Calculated properties

crystal; space group; theory; result
cobaltous sulfide; P4/nmm; r2SCAN+rVV10; (ρλ)_max (worst transport axis) 335 ×10⁻¹⁶ Ω m²
Ba3Zn2Bi2Sb2; C2/m; r2SCAN+rVV10; "main component Vzz of the EFG tensor at Zn -0.89 ×10²¹ V/m²; (Vxx − Vyy)/Vzz at the Zn site 0.85; magnitude of e²qQ/h at the Zn site 2.61 MHz; highest zero-field quadrupole resonance frequency of the Zn nuclei 0.708 MHz; main component Vzz of the EFG tensor at Bi 18.2 ×10²¹ V/m²; (Vxx − Vyy)/Vzz at the Bi site 0.80"
Lu1 Po1 Rh1; F-43m; r²SCAN; "shortest Lu–Rh bond length 2.84 angstrom; shortest Rh–Po bond length 2.84 angstrom"
Al1 Hf4 Si1; I422; r²SCAN; "abs. cross section per particle volume (small sphere in water, 400–700 nm) 14 μm²/μm³; abs. cross section per particle volume (small sphere in water, 700–1350 nm) 6.2 μm²/μm³"